DFT results

intermetallic NiPt2 (P-3m1) was studied in r2SCAN+rVV10, where its crystal density equals 17.80 g/cm³, its energy relative to competing phases equals -16 meV atom⁻¹, its cohesive energy of the solid equals 5.85 eV atom⁻¹ and its density of states at the Fermi level equals 0.48 per eV per atom.